Calculated properties

* SrZn2As2 in P-3m1: r2SCAN mean Bader charge on strontium atoms 1.43 e, mean Bader charge on zinc atoms 0.56 e, mean Bader charge on arsenic atoms -1.27 e
* InZn6Ca2 in P-3m1: r2SCAN mean Bader charge on calcium atoms 1.36 e, mean Bader charge on zinc atoms -0.35 e, mean Bader charge on indium atoms -0.62 e
* Sn2Sr6N in Fm-3m: r2SCAN mean Bader charge on strontium atoms 1.24 e, mean Bader charge on tin atoms -2.51 e, mean Bader charge on nitrogen atoms -1.99 e
* Pd2Y3Ge4 in C2/m: r2SCAN mean Bader charge on yttrium atoms 1.77 e, mean Bader charge on palladium atoms -1.11 e, mean Bader charge on germanium atoms -0.77 e
* Mg2Pt3Al in Cmmm: r2SCAN mean Bader charge on magnesium atoms 1.62 e, mean Bader charge on platinum atoms -1.80 e, mean Bader charge on aluminum atoms 2.14 e
* Ca3Mg3In2Ga in P-62m: r2SCAN mean Bader charge on calcium atoms 1.33 e, mean Bader charge on magnesium atoms 1.22 e, mean Bader charge on indium atoms -2.31 e, mean Bader charge on gallium atoms -3.00 e
* RbClO2 in Cmcm: r2SCAN mean Bader charge on rubidium atoms 0.89 e, mean Bader charge on chlorine atoms 0.93 e, mean Bader charge on oxygen atoms -0.91 e
* NpK3F6 in P2_1/c: r²SCAN+U mean Bader charge on potassium atoms 0.89 e, mean Bader charge on neptunium atoms 2.31 e, mean Bader charge on fluorine atoms -0.83 e
* SrSnF4 in P4/nmm: r²SCAN+rVV10 mean Bader charge on strontium atoms 1.74 e, mean Bader charge on tin atoms 1.55 e, mean Bader charge on fluorine atoms -0.82 e
* TaInPdO6 in P4_2nm: r2SCAN mean Bader charge on palladium atoms 1.60 e, mean Bader charge on indium atoms 2.04 e, mean Bader charge on tantalum atoms 3.04 e, mean Bader charge on oxygen atoms -1.11 e
* Y4CSe in P2/m: r2SCAN mean Bader charge on yttrium atoms 1.10 e, mean Bader charge on carbon atoms -2.50 e, mean Bader charge on selenium atoms -1.75 e
* Pt3Nb2S8 in Pbam: r2SCAN mean Bader charge on platinum atoms 0.20 e, mean Bader charge on niobium atoms 1.90 e, mean Bader charge on sulfur atoms -0.55 e